Computed values

| formula | space group | case | method | remark | result |
|---|---|---|---|---|---|
| Cd3CTe | Pmmm, orthorhombic | external pressure of 2 GPa | revTPSS | - | DOS near E_F (about ±0.2 eV) 0.226 states/eV per atom |
| HfSTe | - | sheet, +3.6% biaxial strain in its plane | DFT-PBEsol | - | E(ε) − E(0) 21.60 meV per atom; average in-plane stress (tensile positive) 2.334 N/m |
| TiNb2S4Se2 | P-3m1, trigonal | - | AM05 | doubtful: it includes the strain energy of another functional's geometry | heat of formation -1.08 eV/atom |
| ordered Sn0.25Ge0.25Si0.5O2 | Immm, orthorhombic | uniaxially strained by +2% along [100] | rigid-ion Morse (force field) | - | cell volume per atom 9.6 Å³ per atom |